Simulation summary

Calculations on the YTeF(11-20) surface [R-3m] (8.2 Å thick film) with DFT-PBEsol yield an electron affinity (EA) of 3.59 eV.
With BLYP, we obtain for Sr2HgSn [I4/mmm] a cell volume per atom of 34.9 A^3/atom.
With DFT (LDA), we obtain for the As_Se defect in Mg3S2Se [P-3m1] (site fraction 1/4) (remark: doubtful: the moment doesn't fit the electron count, so bands are partly filled on this k-mesh) a total magnetic moment per cell of 0.555 Bohr magnetons and a maximum atom-resolved spin moment of 0.156 Bohr magnetons.
Calculations on the Al_Si defect (site 2 of 3) in moissanite-6H (SiC) (site fraction 1/24) with SevenNet-0 (machine-learned potential) yield a ΔE_sub of 0.82 eV.
With DFT-PBE, we obtain for the Si_Ge defect in MnP-type PdGe (25% Si doping) a density of states within about 0.4 eV of the Fermi energy of 0.294 states/eV per atom.
Calculations on Nb2CN [R-3m] with DFT-PBE yield a lattice constant a of 3.154 Å, a c-axis length of 15.50 Å, a density ρ of 7.900 g cm⁻³, an average nearest-neighbor distance ⟨dNN⟩ of 2.206 Å and a shortest interatomic distance of 2.178 Å.
Calculations on a (001)-oriented slab of Ir (≈10 Å thick, Ir → Pt substitution at the outermost Ir sites) with DFT-PBEsol yield an average nearest-neighbor distance ⟨dNN⟩ of 2.699 Å, a thickness between the outermost atoms of 7.621 Å and a distance from a substituted site to the nearest host atom in the film of 2.709 Å.
With DFT-PBE, we obtain for ordered Sc0.5Al0.5N [P4/mmm] a maximum zone-centre vibrational frequency of the computational cell of 614.8 1/cm.